Simulation summary

[HSE06] monoclinic hafnium dioxide, C_O–Ba_Hf complex, charge +1, spin 1/2, on the O site with 3 Hf at a mean 2.08 Å, about C1 symmetry, nucleus: O with 1 C at 1.40 Å and 3 Hf at 2.23 to 2.40 Å, 1.4 Å from the atom with the most spin (remark: this charge is never the stable one): isotropic ¹⁷O hyperfine coupling a = -17.9 MHz, axial ¹⁷O hyperfine coupling b (A∥ = a + 2b) = -17.9 MHz, quadrupole coupling eQVzz/h of ¹⁷O = -6.73 MHz, field-gradient asymmetry η = 0.38, net spin on the atom (in its Voronoi cell) = 0.101 electrons, net s spin on the atom (in its PAW sphere) = 0.002 electrons